Simulation summary

formula, space group, system, method, remark, defect formation enthalpy ΔHf [eV]
GaInAu, F-43m, "neutral In vacancy, relative to the pure elements, supercell of 24 atoms", PET-MAD-S 1.6 (machine-learned potential), -, 1.06
Li3PS2Se2, Fmm2, "neutral S-on-Se antisite, 32-atom cell, from the pure elements", PET-MAD-S 1.6 (machine-learned potential), -, -0.40
yttrium niobate (YNbO4), P2/c, "neutral O vacancy (3-fold site), relative to the pure elements, supercell of 24 atoms", SevenNet-l3i5 (machine-learned potential), -, 5.93
fluorite-type cobalt disilicide, Fm-3m, "neutral Co self-interstitial, 24-atom supercell, Co-rich conditions", SevenNet-l3i5 (machine-learned potential), -, -0.15
HgCdTe2, P3m1, "neutral Hg-on-Cd antisite, relative to the pure elements, supercell of 36 atoms", r2SCAN, -, 0.76
PtPdSi2, Pmn21, "neutral Si vacancy (site 2 of 2), 32-atom cell, from the pure elements", PBE, -, 0.82
W3MoSe4Te4, Pm, "neutral Te vacancy (site 1 of 4), 24-atom cell, from the pure elements", MACE-MPA-0 (machine-learned potential), doubtful: it includes the strain energy of another functional's geometry, 1.80
TiPt3SSe7, Pm, "neutral Se vacancy (site 5 of 7), 24-atom cell, from the pure elements", rev-vdW-DF2, doubtful: it includes the strain energy of another functional's geometry, 1.77